Computed values

r2SCAN+rVV10 predicts that a loss peak (mostly the O-H stretch of OH bonded to Zr; the lower in wavenumber of 2 such) in the infrared difference spectrum (after less before, reacting groups only, field normal to the surface, 20 cm-1 line width) of the step Zr-O-H* + HfCl4 → Zr-O-HfCl3* + HCl (earlier: ZrCl4 binds at O-H and loses Cl as HCl, then H2O replaces the grafted group's Cl with OH, releasing HCl (three times)) on α-cristobalite SiO2(101) with 4.9 single silanols per nm² (1.6 nm² cell) (remark: such values missed their lab check in r2SCAN+rVV10; the product may have lower forms) has a band position (harmonic approximation) of 3800 cm⁻¹.
rev-vdW-DF2 gives the band of the bend of CH bonded to two C and Hf (mixed with the C-C stretch of CH bonded to two C and Hf; the 2nd highest in wavenumber of 5 such; 3 modes per cell) at the reacting site after the step N-H* + Hf(MeCp)2Me(OMe) → N-Hf(MeCp)2(OMe)* + CH4 on (0001)-oriented β-Si3N4 with 6.0 NH2 and 6.0 NH surface species per nm² (1.5 nm² supercell) (remark: such values missed their lab check in r2SCAN+rVV10; the product may have lower forms) an intensity-weighted band centre (harmonic) of 1228 cm⁻¹.
RPBE at r2SCAN's lattice gives the C_{O}–v_{O} complex in polar orthorhombic HfO2 [Pca21] (charge -2, at a 4-fold site of O, C1 symmetry, local vibrational mode: the only one) (remark: its lab check passed, but had no case like this; may lie within the host's longitudinal optical band) a harmonic wavenumber ν̃ of 835 cm⁻¹.
r2SCAN+rVV10 predicts that the band of the symmetric C-H stretch of CH2 bonded to C and Zn (one mode per cell) at the reacting site after the step O-SiMe3* + ZnEt2 → O-ZnEt* + SiMe3Et (earlier: SiMe3(NMe2) binds at O-H and loses NMe2 as HNMe2) on hydroxylated alpha-Al2O3 (0001) carrying 15.3 × 10¹⁴ bridging OH/cm² (1.4 nm² supercell) (remark: such values missed their lab check in r2SCAN+rVV10; the product may have lower forms) has a band position (harmonic approximation) of 3005 cm⁻¹, a ν_anh (Morse estimate) of 2873 cm⁻¹ and a harmonic frequency with H replaced by D of 2185 cm⁻¹.
r2SCAN+rVV10 predicts that the band of the symmetric W-O stretch of O bonded to Ga and W (mixed with the Ga-O stretch of O bonded to Ga and W; one mode per cell) at the reacting site after the step O-H* + O-WF5* → (O)2WF4* + HF (earlier: WF6 binds at O-H and loses F as HF) on amorphous InGaZnO4 surface model (OH coverage = 6.9 nm⁻²) (1.2 nm² supercell) (remark: such values missed their lab check in r2SCAN+rVV10; one small patch, and a learned potential made the glass; the product may have lower forms) has a band position (harmonic approximation) of 909 cm⁻¹ and a harmonic frequency with H replaced by D of 913 cm⁻¹.
RPBE at r2SCAN's lattice predicts that the Ca_{Ga}–Be_{i} complex in wurtzite GaN [P63mc] (charge +1, C1 but nearly Cs symmetry, local vibrational mode: the 2nd highest of 9 found about its light atoms) (remark: further local modes may be missing) has a harmonic wavenumber ν̃ of 825 cm⁻¹.
rev-vdW-DF2 gives the band of the Si-Si stretch of SiH bonded to two Cl and Si (mixed with the motion of the slab's own bonds; symmetric Si-Cl stretch of Cl bonded to Si; one mode per cell) at the reacting site after the step SiHCl3(g) → SiHCl2* + Cl* (at two neighbouring top atoms (bare Si and bare Si)) on otherwise H-covered Si(111) (1.2 nm² cell) (remark: the product may have lower forms; less sure, as it couples to atoms that were held) a band position (harmonic approximation) of 415 cm⁻¹.
DFT-PBEsol gives the band of the C-C stretch of CH bonded to two C, Mo and Pt (mixed with the bend of CH bonded to two C and three Mo; the higher in wavenumber of 2 such; one mode per cell) at the reacting site after the step Pt(MeCp)Me3 → Pt(MeCp)Me2* + Me* on bare (110)-oriented Mo (1.1 nm² supercell) (remark: such values missed their lab check in r2SCAN+rVV10; other bonds also changed, which the equation doesn't show; the product may have lower forms) a band position (harmonic approximation) of 835 cm⁻¹.